Computed values

We ran vdW-DF on a neutral Ge<sub>Si</sub> center in Ge<sub>5</sub>Si (space group P3m1) (Ge-rich limit, 24-atom supercell) (remark: doubtful: it includes the strain energy of another functional's geometry) and found that its formation energy is 0.6 eV. When a neutral V<sub>Te</sub> center (site 1 of 2) in mitrofanovite Pt<sub>3</sub>Te<sub>4</sub> (space group R-3m) (Te-rich limit, 28-atom supercell) is calculated with PET-OMAD-S (machine-learned potential), the formation energy is 2.6 eV. When a neutral Cd<sub>i</sub> center in CdZn<sub>2</sub>O<sub>3</sub> (space group Cmc2<sub>1</sub>) (24-atom cell, chemical potentials of the pure elements) is calculated with AM05 (remark: doubtful: it includes the strain energy of another functional's geometry), the formation energy is 3.4 eV. When a neutral Al vacancy (4-fold site) in Mg2GaAl3O8 (space group C2/m) (28-atom cell, from the pure elements) is calculated with MACE-MPA-0 (machine-learned potential), the formation energy is 12.0 eV. We ran DFT (LDA) on a neutral Ga vacancy in zinc-blende GaSb (space group F-43m) (32-atom cell, Ga-rich) (remark: doubtful: it includes the strain energy of another functional's geometry) and found that its formation energy is 1.6 eV. We ran DFT-PBEsol on a neutral Si<sub>C</sub> center (next to 1 Ge and 3 Si) in GeSiC (space group P3m1) (24-atom cell, chemical potentials of the pure elements) (remark: doubtful) and found that its formation energy is 1.0 eV. We ran DFT (LDA) on a neutral V<sub>Si</sub> center (site 3 of 7) in GeSi<sub>7</sub> (space group R3m) (Ge-rich limit, 32-atom supercell) (remark: doubtful: it includes the strain energy of another functional's geometry) and found that its formation energy is 2.7 eV. When a neutral V<sub>N</sub> center (site 4 of 8) in GeHf<sub>5</sub>N<sub>8</sub> (space group Pm) (28-atom cell, chemical potentials of the pure elements) is calculated with PET-OMat-S (machine-learned potential), the formation energy is 0.9 eV. When a neutral Hf vacancy in HfZr (space group P-6m2) (36-atom cell, Hf-rich) is calculated with MACE-MPA-0 (machine-learned potential), the formation energy is 2.3 eV. When a neutral Xe<sub>i</sub> center in ScGaAl<sub>2</sub>Se<sub>6</sub> (space group R3) (40-atom cell, chemical potentials of the pure elements) is calculated with DFT (r2SCAN), the formation energy is 5.5 eV. We ran DFT-PBE on a neutral H<sub>i</sub> center in beta-lithium nitride (Li-rich limit, 24-atom supercell) (remark: doubtful: it includes the strain energy of another functional's geometry) and found that its formation energy is 1.3 eV. We ran MACE-MPA-0 (machine-learned potential) on a neutral V<sub>C</sub> center (next to 4 Si) in SnSi<sub>9</sub>C<sub>2</sub> (space group Cm) (36-atom cell, chemical potentials of the pure elements) and found that its formation energy is 0.3 eV. We ran DFT-PBE on a neutral C interstitial in α-Ta2C (space group P-3m1) (under -1.5% of biaxial strain in the (0001) plane, 27-atom cell, C-rich) (remark: doubtful: it includes the strain energy of another functional's geometry) and found that its formation energy is -0.4 eV. When a neutral H<sub>i</sub> center in GeSi<sub>5</sub>N<sub>8</sub> (space group Pm) (28-atom cell, chemical potentials of the pure elements) is calculated with MACE-MPA-0 (machine-learned potential), the formation energy is 0.1 eV. When a neutral V<sub>S</sub> center (site 2 of 2) in Cd<sub>3</sub>ZnS<sub>3</sub>Se (space group Ima2) (32-atom cell, chemical potentials of the pure elements) is calculated with DFT (r2SCAN) (remark: doubtful: it includes the strain energy of another functional's geometry), the formation energy is 2.9 eV. When a neutral N<sub>i</sub> center in D019 WCo<sub>3</sub> (space group P6<sub>3</sub>/mmc) (W-rich limit, 24-atom supercell) is calculated with DFT-PBEsol, the formation energy is 0.8 eV.